* BuNH2 adsorbed on amorphous HfO2 with 6.7 OH per nm², 0.84 intact molecules per nm²: RPBE-D3//r²SCAN+rVV10 (remark: not checked against measurements; one small patch, and a learned potential made the glass) E$_{slab}$+ads − E$_{slab}$ − E$_{ads}$,free -1.38 eV
* Σ19 (331)[1-10] symmetric tilt grain boundary in rock-salt TiN: LDA + Landauer transport (remark: the same calculation in r2SCAN missed its lab check on pure metals' clean boundaries; its magnetic state is unsure) area-normalized resistance 0.919 fΩ m², mean electron reflection probability 54.1 %, area-normalized Landauer conductance 0.5886 ×10¹⁵ S/m²
* indium(III) nitride, O$_{\mathrm{N}}$ defect, defects of charge +1 at 1×10²⁰ cm⁻³, no scattering by free electrons or holes, mean over crystal directions: HSE06 (partly with r²SCAN force constants) + T-matrix and Boltzmann transport (remark: the same calculation in r2SCAN missed its lab check on dopants that give free carriers; the defect's scattering is probably a little low) lattice thermal conductivity at 300 K with defect scattering from force-constant changes only 106 W/(m·K)
* HCHO adsorbed on silicon (100)-(2×1) with one OH and one H on every dimer, the OH groups lined up on the same side of the row, 0.85 intact molecules per nm²: r²SCAN+rVV10 (remark: at best metastable, as a reacted form is lower in r2SCAN+rVV10) min. d(H···O), H-bond with surface O-H as the donor 1.70 Å, maximum change in C–O bond length upon adsorption 0.010 Å, maximum change in C–H bond length upon adsorption -0.008 Å
* geminal-silanol-terminated α-quartz SiO$_2$(0001) (9.7 OH nm⁻²), etch step (*O)2SiCl2 + HF(g) → (*O)SiCl2F + *OH (HF breaking the Si-O back bond), computational cell spanning 1.44 nm² in the surface plane: transition-state theory on RPBE//r²SCAN+rVV10 (remark: r2SCAN+rVV10 missed its lab check on barriers) log₁₀ of the barrier-crossing rate (s⁻¹ per free site) from the gas phase at 25 °C and 1 Torr -23.0, log₁₀ of the barrier-crossing rate (s⁻¹ per free site) from the gas phase at 250 °C and 1 Torr -12.1, log₁₀ of the barrier-crossing rate (s⁻¹ per free site) from the gas phase at 600 °C and 1 Torr -6.3
* reaction Ru(cymene)* → Ru(cyclo[C(C(CH3)2)CHCHC(CH3)CHCH])* + H* on Ru(10-11), cymene: p-cymene: harmonic transition-state theory on RPBE//rev-vdW-DF2 log10(k$_f$/s⁻¹) at 200 °C 2.7, log10(k$_f$/s⁻¹) at 300 °C 4.4, log10(k$_f$/s⁻¹) at 400 °C 5.7, log10 of the site-normalized backward rate constant in s⁻¹ at unit coverages, 300 °C 5.2
* cubic indium sesquioxide, Fe$_{\mathrm{i}}$ defect, q = +2, S = 4/2, without phonon–carrier scattering, n$_{def}$ = 1×10²⁰ cm⁻³: r²SCAN + T-matrix and Boltzmann transport (remark: this method missed its lab check on dopants that give free carriers; the defect's scattering is probably a little low; leaves out scattering by the defect's spin or reorientation; rough, as an atom is too loosely held to be harmonic) ⟨τ$_{ph}$-def⁻¹⟩ at 0.5 THz (IFC perturbation only) 0.36 ns⁻¹, ⟨τ$_{ph}$-def⁻¹⟩ at 1 THz (IFC perturbation only) 32 ns⁻¹, ⟨τ$_{ph}$-def⁻¹⟩ at 1.5 THz (IFC perturbation only) 75 ns⁻¹, ⟨τ$_{ph}$-def⁻¹⟩ at 2 THz (IFC perturbation only) 170 ns⁻¹, ⟨τ$_{ph}$-def⁻¹⟩ at 3 THz (IFC perturbation only) 110 ns⁻¹, ⟨τ$_{ph}$-def⁻¹⟩ at 4 THz (IFC perturbation only) 90 ns⁻¹
* beta-trisilicon tetranitride, P$_{\mathrm{Si}}$-C$_{\mathrm{Si}}$ complex, charge -1, C1 symmetry, atom: the defect's P, with 4 N as neighbours: r²SCAN largest wavenumber from the one-atom partial Hessian (rest of the lattice frozen) 776 1/cm, middle principal Einstein frequency of the atom with the rest of the lattice held fixed 578 1/cm, lowest principal Einstein frequency of the atom with the rest of the lattice held fixed 568 1/cm
* amorphous In-Zn oxide (In:Zn = 1:3), Zn atom (bonded to 3 O; to 4 O without the defect; 2.33 Å from the defect) at an O vacancy holding one H (charge +1; as H on metal; the missing O was bonded to 1 In and 3 Zn; nearest metals Zn at 1.9 Å, In at 2.1 Å, Zn at 2.3 Å, Zn at 2.8 Å and Zn at 3.2 Å): LAK on r²SCAN geometries (remark: such values missed their lab check; a learned potential made the glass) ⁶⁷Zn quadrupolar coupling constant C_Q 52.7 MHz
* Ti$_2$AlN (P6$_3$/mmc, No. 194), copper diffusion via vacancies, substituting for Al, as a complex with a vacant Al site: r²SCAN (remark: this method missed its lab check; diffusion in real samples may be far faster) activation energy for diffusion including the vacancy formation energy relative to bulk aluminum 4.10 eV
* gaseous AlCl(OSiH3)⁻, anion of: chloro(siloxo)aluminium: ωB97M-V//ωB97X-D3(BJ) ground state multiplicity M 1
* gas-phase dissociation CoMe(CO)3⁺ → CoMe(CO)2⁺ + CO: ωB97M-V//ωB97X-D3(BJ) (remark: not checked against measurements; far from the other functionals; the double hybrid and the other functionals disagree; a ground state's spin is unsure) ΔE$_{diss}$(0 K) 1.25 eV